Computed values

Measurements on Mg2VO4 (spinel, Fd-3m) find a = 8.4 Å and a density of 3.66 g/cm³ (X-ray density). At the DFT (LDA) level, Mg2VO4 (Fd-3m) (spins ferromagnetic) shows a lattice constant a of 8.241 Å, a density of 3.882 g/cm³ and a mean distance to the nearest neighbour of 1.872 Å.